With r2SCAN+U, we obtain for K5NpF9 (Cmc21) a mean Bader basin volume (K) of 18.9 Å³, a mean Bader basin volume (Np) of 15.2 Å³ and a mean Bader basin volume (F) of 15.9 Å³.

Calculations on Sr2CoO4 (#1) with r2SCAN+U yield a mean Bader basin volume (Sr) of 16.0 Å³, a mean Bader basin volume (Co) of 6.9 Å³ and a mean Bader basin volume (O) of 13.2 Å³.

With r2SCAN+U, we obtain for NaPbMnO4 (#74) a mean Bader basin volume (Na) of 9.0 Å³, a mean Bader basin volume (Pb) of 14.5 Å³, a mean Bader basin volume (Mn) of 8.6 Å³ and a mean Bader basin volume (O) of 15.5 Å³.

With r2SCAN, we obtain for Ba3InTi2O9 (#164) a mean Bader basin volume (Ba) of 21.3 Å³, a mean Bader basin volume (In) of 10.9 Å³, a mean Bader basin volume (Ti) of 6.9 Å³ and a mean Bader basin volume (O) of 12.9 Å³.

Calculations on SrZn3Al (I4mm) with r2SCAN yield a mean Bader basin volume (Sr) of 19.4 Å³, a mean Bader basin volume (Zn) of 21.7 Å³ and a mean Bader basin volume (Al) of 18.3 Å³.

With r2SCAN, we obtain for Zr8Cu (#139) a mean Bader basin volume (Zr) of 21.8 Å³ and a mean Bader basin volume (Cu) of 22.7 Å³.

Calculations on Pd5Cu2Ag (#139) with r2SCAN yield a mean Bader basin volume (Pd) of 15.5 Å³, a mean Bader basin volume (Cu) of 11.4 Å³ and a mean Bader basin volume (Ag) of 14.8 Å³.

With r2SCAN+rVV10, we obtain for diyttrium tritelluride (Y2Te3) (#12) a mean Bader basin volume (Y) of 16.3 Å³ and a mean Bader basin volume (Te) of 46.6 Å³.

With r2SCAN, we obtain for ScPd8Ag2 (#12) a mean Bader basin volume (Sc) of 9.7 Å³, a mean Bader basin volume (Pd) of 16.4 Å³ and a mean Bader basin volume (Ag) of 15.4 Å³.